First-principles data

Si in Fd-3m, #227, ruthenium interstitial at the Lomer edge dislocation, Burgers vector 1/2⟨110⟩, line along ⟨110⟩, glide plane (001), core structure: 5/7 ring, one defect per 15.4 Å of line; r2SCAN meta-GGA (remark: not checked against measurements; the crystal between the cell's cores is strongly sheared); transition level above the bulk valence band (0/-1, at the core) 0.32 eV; transition level above the bulk valence band (0/-1, in the bulk) 0.77 eV
SiC in P6<sub>3</sub>mc, #186, interstitial sodium at the basal 30° Shockley partial with an carbon core, 4H polytype, Burgers vector 1/3⟨1-100⟩, line along ⟨11-20⟩, glide plane (0001), core structure: glide set, with its core atoms paired along the line, one defect per 12.3 Å of line; r2SCAN meta-GGA (remark: not checked against measurements); transition level above the bulk valence band (+1/-1, at the core) 1.75 eV
GaAs in F-43m, Be on Ga's site at the Ga core of the 90° Shockley partial, Burgers vector 1/6⟨112⟩, line along ⟨110⟩, glide plane (111), core structure: glide set, with the double-period reconstruction, one defect per 16.0 Å of line; r2SCAN meta-GGA (remark: not checked against measurements; includes the potential of a charged line, which depends on the cell); transition level above the bulk valence band (+1/-1, at the core) 0.64 eV